Computed values

Calculations on a Rh substitutional on Co in LaCo<sub>2</sub> (Fd-3m) (doped with 6.25% rhodium) with HSE06 hybrid DFT yield a N(E) within ~0.4 eV of E<sub>F</sub> of 0.476 states/eV per atom, a degree of spin polarisation around E<sub>F</sub> of -20.61 %, a net magnetic moment of the simulation cell (spin only) of 11.63 Bohr magnetons and a largest local spin magnetic moment μ<sub>spin</sub> of 1.382 Bohr magnetons.
With rVV10, we obtain for a 2D sheet of In<sub>2</sub>Te<sub>3</sub> (P1) (2 ML) an average distance from each atom to its closest neighbor of 2.865 angstrom, an out-of-plane distance between the outermost atoms of 17.58 angstrom and an average interlayer spacing of 10.29 angstrom.
Calculations on a (100) film of Au8Ag3 (about 13 Å thick ({510} on the underlying cubic axes)) with TM yield a work function of 4.81 eV.
With r2SCAN meta-GGA, we obtain for the (100) surface of PtCaH4 (Immm) (3.9-Å-thick slab) an ionization potential (IP) of 6.26 eV.